DFT results

According to GGA-PBEsol, the (010) surface of MgZn3O4 (Cm) (4.9 Å film) has an electron affinity of 3.9 eV.
According to r²SCAN, a neutral zinc-site vacancy in CsCl-type ZnAu (supercell of 32 atoms) has a mean outward relaxation of the nearest neighbours around the defect of -0.044 angstrom and a max. displacement of host atoms of 0.044 angstrom.
At the PBE+D2 level, the neutral nitrogen self-interstitial in anti-NiAs-type niobium nitride (supercell of 36 atoms) shows a DOS near E_F (about ±0.4 eV) of 0.204 states/eV per atom.
According to GGA-PBE, the (110) surface of chalcopyrite copper indium sulfide (#122) (thickness t = 7.9 Å) has an ionization energy of 5.1 eV. Experimentally, CuInS2 (I-42d) has an ionisation energy of 5.05 eV.
According to LDA, the (010) surface of orthorhombic WV (#65) (thickness t = 4.4 Å) has a DOS near E_F (about ±0.2 eV) of 1.399 states/eV per atom.
At the r2SCAN+D3(BJ) level, monoclinic GaIn3As2Sb2 (#6) shows a DOS near E_F (about ±0.4 eV) of 0.374 states/eV per atom.
According to r²SCAN, O substituting for N (next to 3 Hf, 2 Ti and 1 Zr) in Hf2ZrTiN4 (P2/m) (6.25% O) has a unit-cell parameter a of 5.493 angstrom, a b-axis length of 3.171 angstrom, a cell length c of 5.491 angstrom, a doped-site bond distance d_avg, averaged over the 6 nearest neighbours of 2.348 angstrom and a relative change in volume per atom of 0.292 %.
At the GGA-PBEsol level, Ti3CrN4 (C2/m) shows a DOS near E_F (about ±0.2 eV) of 0.356 states/eV per atom, an electron spin polarization in an energy window around E_F of -30.78 % and a largest on-site spin moment of 1.293 μ_B.